ωB97M-V with measured sublimation enthalpies predicts that the reaction Rh(CH2CHCH2)3(g) + 21/2 H2(g) → Rh(s) + 9 CH4(g) (remark: this method missed its lab check) has a reaction enthalpy at 298 K of -10.42 eV.
ωB97M(2) with measured sublimation enthalpies gives the reaction Ir(EtCp)(chd)(g) + 9/4 (CH3)3CNH2(g) → Ir(s) + 79/8 C2H4(g) + 9/4 HCN(g) (chd: 1,3-cyclohexadiene) (remark: the same calculation in ωB97M-V missed its lab check) a reaction enthalpy at 298 K of 10.50 eV.
CCSD(T) with measured sublimation enthalpies predicts that the reaction Ru(CO)5(g) + 5/2 O2(g) → Ru(s) + 5 CO2(g) has a reaction enthalpy at 298 K of -12.69 eV.
ωB97M(2) with measured sublimation enthalpies predicts that the reaction Mo(PhEt)2(g) + 11 CH3OH(g) → Mo(s) + 11 CO(g) + 16 CH4(g) (PhEt: ethylbenzene) (remark: the same calculation in ωB97M-V missed its lab check) has a reaction enthalpy at 298 K of -3.93 eV.
ωB97M-V with measured sublimation enthalpies and rev-vdW-DF2's formation energy of the solid predicts that the reaction MoCl4(g) + 4/3 Si3H8(g) → MoSi2(s) + 2 SiCl2(g) + 16/3 H2(g), per MoCl4 consumed (remark: this method missed its lab check) has a reaction enthalpy at 298 K of -3.01 eV.
ωB97M-V with measured sublimation enthalpies and rev-vdW-DF2's formation energy of the solid predicts that the reaction NbI5(g) + Si2Cl6(g) + 11/2 H2(g) → NbSi2(s) + 6 HCl(g) + 5 HI(g) (remark: this method missed its lab check) has a reaction enthalpy at 298 K of 4.30 eV.
ωB97M(2) with measured sublimation enthalpies and rev-vdW-DF2's formation energy of the solid gives the reaction 3 Rh(CH2CHCH2)3(g) + 4 SiH3N(CH3)2(g) → Rh3Si4(s) + 9 CH3CHCH2(g) + 4 CH3NCH2(g) + 7/2 H2(g) (remark: the same calculation in ωB97M-V missed its lab check) a reaction enthalpy at 298 K of -5.20 eV.
ωB97M(2) with measured sublimation enthalpies and rev-vdW-DF2's formation energy of the solid predicts that the reaction Ta(CH3)3Cl2(g) + 7 SiH4(g) → TaSi2(s) + 3 SiH3CH3(g) + 2 SiH3Cl(g) + 13/2 H2(g) (remark: the same calculation in ωB97M-V missed its lab check) has a reaction enthalpy at 298 K of -3.47 eV.
CCSD(T) with measured sublimation enthalpies and rev-vdW-DF2's formation energy of the solid gives the reaction 3 Ir(CH2CHCH2)3(g) + 5/3 Si3H8(g) → Ir3Si5(s) + 9 CH3CHCH2(g) + 13/6 H2(g) a reaction enthalpy at 298 K of -12.03 eV.
ωB97M-V with measured sublimation enthalpies and rev-vdW-DF2's formation energy of the solid gives the reaction Ni(iPr-dad)2(g) + 2/3 Si3H8(g) → NiSi2(s) + iPr-dad(g) + CH3CHCH2(g) + CH2CCH2(g) + 2 HCN(g) + 14/3 H2(g) (iPr-dad: 1,4-diisopropyl-1,4-diazabutadiene) (remark: this method missed its lab check) a reaction enthalpy at 298 K of 3.40 eV.
ωB97M-V with measured sublimation enthalpies gives the reaction Pt(CH3)2(CO)2(g) → Pt(s) + 2 CO(g) + 2 CH3(g) (remark: this method missed its lab check) a reaction enthalpy at 298 K of 2.81 eV.
ωB97M-V with measured sublimation enthalpies and rev-vdW-DF2's formation energy of the solid gives the reaction Sc(acac)3(g) + 6 Al(CH3)3(g) → Al3Sc(s) + 3 Al(acac)(CH3)2(g) + 4 CH3CCH(g) + 10 H2(g) (acac: acetylacetonate) (remark: this method missed its lab check) a reaction enthalpy at 298 K of 8.86 eV.